First-principles data

[LDA] Hf4Au4InGa3 (P-43m), at 4 GPa: calculated band gap = 0.55 eV
[BLYP] Y2Ga2Se (R-3m): calculated band gap = 0.00 eV
[HSE06+D3(BJ)] BrI3In4O4 (Cm): calculated band gap = 1.97 eV
[GW (G0W0 from r2SCAN)] AgBO2 (C2/m): calculated band gap = 3.65 eV
[HSE12s] Sn3S2Se (P4/mmm), on the lattice of Pb3S2Se: calculated band gap = 0.00 eV
[BLYP] tetragonal S2Si (I-42d): calculated band gap = 3.21 eV
[r²SCAN] B3GaInP5 (Cm): calculated band gap = 0.37 eV
[r²SCAN] SSe2Te3Zn6 (Pm): calculated band gap = 1.45 eV
[r2SCAN+rVV10] O8Pb3Ta2 (R-3m): calculated band gap = 3.47 eV
[HSE06] monoclinic wolframite-type CuWO4 (P2/c), +1% biaxial strain in the (010) plane (remark: not the ground state): calculated band gap = 3.10 eV [measured: CuWO4 (phase not stated): band gap = 2.3 eV (approximate, n-type)]
[AM05] Al4Nb3Ti (Pm): calculated band gap = 0.00 eV
[PBEsol] Nb4CN3 (Pmm2): calculated band gap = 0.00 eV
[vdW-DF2] C3TaVW (R3): calculated band gap = 0.00 eV
[DD-RSH-CAM] GeMg2N4Sn (Pmn21), -1.5% strain along [100], no Poisson relaxation: calculated band gap = 3.44 eV
[LDA] Ag3Zn (Pmmm): calculated band gap = 0.00 eV
[LDA] GaGeO3 (P-31m), on the lattice of GaSiO3: calculated band gap = 3.58 eV
[MN15-L] AgAuS (P21/m), +1% biaxial strain in the (100) plane: calculated band gap = 0.30 eV
[HSE06] CuGe2PdSr (I-4m2), under 8 GPa: calculated band gap = 0.00 eV
[WC] Hg6SeTe5 (Pmm2): calculated band gap = 0.00 eV
[mTASK] BiLaNa2Te4 (P2/m): calculated band gap = 2.35 eV
[PBEsol] Ga3TiV2 (Cmmm), +1.2% strain applied along the [010] axis: calculated band gap = 0.00 eV
[BEEF-vdW] Al2GaP3Ge3S3 (P31m): calculated band gap = 1.44 eV
[HISS] BiS4Sb3Te2 (Cm), -2% strain applied along the [010] axis: calculated band gap = 1.03 eV
[DD-r2SCANH] RbRhS2 (R3m): calculated band gap = 2.03 eV